DFT results

Formula; Space group; Case; Method; Result
Ga3AlTeSe3; #156; under 2 GPa; rev-vdW-DF2; calculated band gap 0.42 eV
CrZrN2 (chromium zirconium nitride); #12; all spins aligned parallel; WC; net magnetic moment 0.54 μB/atom